DFT results

crystal & symmetry & system & functional & result \\
\hline
Ni9Al3C & P4/mmm & - & vdW-DF-cx & DOS near EF (about ±0.4 eV) 0.642 states/eV per atom \\
C5Si & #156 & - & DFT (PBEsol) & mean atomic volume 7 Å³/atom \\
AlAsGa5P5 & #8 & - & PBE+D3(BJ) & mh* (harmonic average over directions) 0.242 m_e \\
Al3N4Sc & #215 & on the lattice of GaAl3N4 & HSE06 hybrid DFT & calculated band gap 4.6 eV \\
Na4Br3Cl & Pm-3m & at 0.5 GPa & DFT (PBEsol) & static relative permittivity 7 \\
cubic BaTiO3 & Pm-3m & +1% uniaxial strain along [110], other dimensions held & DFT (PBEsol) & E(ε) − E(0) 1.328 meV atom⁻¹; uniaxial tensile stress (negative in compression) 3.297 GPa \\
PdAsSe & Immm & at 10 GPa & PBE+D3(BJ) & longest Pd–neighbour distance in the first coordination sphere 2.782 angstrom; ΔV/V0 -7.596 % \\
MnSe & #194 & -0.5% uniaxial strain along [0001] & DFT (PBEsol) & average transverse strain 0.152 % \\